Computed values

PET-MAD-S 1.6 (machine-learned potential) gives TiPtS₄ (space group I4₁md, No. 109) an energy of formation of -0.77 eV/atom.